According to r²SCAN ΔSCF on r²SCAN+rVV10 geometries, a surface Hf atom (bonded to 6 O, and to Si of the adsorbate; 1.5 Å below the adsorbate-free surface's top heavy atom) beside intact adsorbed SiH2 on hydroxylated (-111) face of monoclinic-phase HfO<sub>2</sub> bearing 2.3 terminal and 2.3 bridging OH groups per square nanometer (0.76 nm⁻² coverage) (remark: its lab check passed, but had no case like this; its calibration, in a metal, may not carry over; less sure for a transition metal in a compound) has a core-level Hf 4f7/2 binding energy (from the vacuum level of the adsorbate-free surface, calibrated to one measured line) of 20.93 eV.

According to RPBE ΔSCF on r²SCAN+rVV10 geometries, a Hf atom (bonded to 4 O, and to Mo of the surface) of intact adsorbed Hf(OtBu)4 on Mo(110) (clean surface) (0.65 nm⁻² coverage) (remark: its lab check passed, but had no case like this; its calibration, in a metal, may not carry over; less sure for a transition metal in a compound) has a core-level Hf 4f7/2 binding energy (from the Fermi level, calibrated to one measured line) of 15.06 eV.

According to r²SCAN ΔSCF on r²SCAN+rVV10 geometries, a Hf atom (bonded to 4 N, and to 2 Ru of the surface) of intact adsorbed Hf(NEt2)4 on Ru(0001) (clean surface) (0.63 nm⁻² coverage) (remark: its lab check passed, but had no case like this; its calibration, in a metal, may not carry over; less sure for a transition metal in a compound) has a core-level Hf 4f7/2 binding energy (from the Fermi level, calibrated to one measured line) of 15.30 eV.